ordered Hf₀.₅Zr₀.₅O₂ [P4/nbm, No. 125] / DFT (r2SCAN) (remark: doubtful: the cell and its end members may not have kept one structure) / excess enthalpy over a mechanical mixture of P4/nbm ZrO₂ and P4/nbm HfO₂: 2.635 meV atom⁻¹